Computed values

Task: estimate the r2SCAN+rVV10 result for ordered In₀.₅Ga₀.₅S in R3m, rhombohedral.
Answer: volume 23.9 Å³/atom